Computed values

InGaAl2O6 (space group R3), -1.2% biaxial strain in the (0001) plane by DFT (PBE) (remark: doubtful) -> hole mass (harmonic mean over directions) 1.796 m_e
In$_2$Ga$_4$Se$_3$S$_3$, nanosheet, uniaxial strain of +3% parallel to the shortest primitive vector by DFT (PBE) -> hole mass (harmonic mean over directions) 3.285 m_e
ordered GaSe$_{0.25}$S$_{0.75}$, nanosheet, uniaxially strained in-plane by +1.6%, normal to a shortest lattice vector by DFT (LDA) (remark: doubtful) -> hole mass (harmonic mean over directions) 3.211 m_e
BaCl2 (space group P-62m), -1.5% uniaxial strain along [11-20], other dimensions held by DFT (PBEsol) -> hole mass (harmonic mean over directions) 1.069 m_e, energy relative to the unstrained cell 1.231 meV/atom, uniaxial stress, positive in tension -0.955 GPa
Li$_2$TaAsO$_6$ (space group #146) by DFT (LDA) -> hole mass (harmonic mean over directions) 2.157 m_e
LuScInN3 (space group Imm2) by DFT (PBE) -> hole mass (harmonic mean over directions) 0.626 m_e
LaAl$_3$O$_6$ (space group #156) by DFT (PBEsol) (remark: doubtful) -> hole mass (harmonic mean over directions) 1.499 m_e
ordered W$_{0.25}$Mo$_{0.75}$Te$_2$ (space group #187) by rVV10 (remark: doubtful) -> hole mass (harmonic mean over directions) 1.610 m_e
ordered CdGe$_{0.5}$Si$_{0.5}$O$_3$ (space group #146) by DFT (PBEsol) (remark: doubtful) -> hole mass (harmonic mean over directions) 2.268 m_e
AgCuAl$_2$Se$_4$ (space group #82) by SCAN -> hole mass (harmonic mean over directions) 0.479 m_e
Ge4SSe2Te (space group Pm), +1.5% uniaxial strain along [010] by DFT (LDA) -> hole mass (harmonic mean over directions) 0.297 m_e
ordered GeS$_{0.5}$Se$_{0.5}$ (space group #166) by LAK (remark: doubtful: the gap is so narrow that the bands may be inverted) -> hole mass (harmonic mean over directions) 0.028 m_e
thortveitite-type Ca$_2$As$_2$O$_7$ (space group #12) by DFT (r2SCAN) (remark: doubtful) -> hole mass (harmonic mean over directions) 2.039 m_e
ordered Ge$_{1.5}$Si$_{1.5}$N$_4$ (space group #9) by DFT (LDA) -> hole mass (harmonic mean over directions) 1.417 m_e
Ruddlesden-Popper Sr$_2$SnO$_4$ (space group #139), biaxial ε$_∥$ = -0.8%, (110) plane by DFT (PBEsol) (remark: doubtful) -> hole mass (harmonic mean over directions) 1.322 m_e
ordered Mg$_{0.25}$Cd$_{0.375}$Hg$_{0.375}$Se (space group #16) by GLLB-SC -> hole mass (harmonic mean over directions) 0.253 m_e
NaLiTaNbO6 (space group R3), +1.5% biaxial strain in the (0001) plane by DFT (PBEsol) -> hole mass (harmonic mean over directions) 2.653 m_e, energy relative to the unstrained cell 2.876 meV/atom, mean in-plane stress, positive in tension 2.984 GPa
cubic BaTiO$_3$ (space group #221) by DFT (r2SCAN) (remark: doubtful) -> hole mass (harmonic mean over directions) 1.188 m_e
ordered Cd$_{0.25}$Zn$_{0.75}$O (space group #38), using the MgZn$_3$O$_4$ cell parameters by WC -> hole mass (harmonic mean over directions) 0.292 m_e
ordered Mg$_{0.25}$Cd$_{0.5}$Zn$_{0.25}$Te (space group #82), (001) biaxial strain, ε$_∥$ = +1%, ε$_⊥$ = 0 by DFT (PBE) -> hole mass (harmonic mean over directions) 0.217 m_e, energy relative to the unstrained cell 1.383 meV/atom, mean in-plane stress, positive in tension 0.762 GPa
Mg$_3$SiGe$_2$N$_6$ (space group #159) by PBE+D3(BJ) -> hole mass (harmonic mean over directions) 0.873 m_e
YSc$_2$InN$_4$ (space group #139), +4.5% [110]/[001] shear strain by DFT (PBEsol) -> hole mass (harmonic mean over directions) 0.393 m_e, energy relative to the unstrained cell 9.899 meV/atom, shear stress 5.681 GPa
2H-AgInO$_2$ (space group #194), biaxial ε$_∥$ = -3%, (0001) plane by DFT (r2SCAN) (remark: doubtful) -> hole mass (harmonic mean over directions) 1.134 m_e
ZnPbO2 (space group P4mm) by GLLB-SC (remark: doubtful) -> hole mass (harmonic mean over directions) 0.839 m_e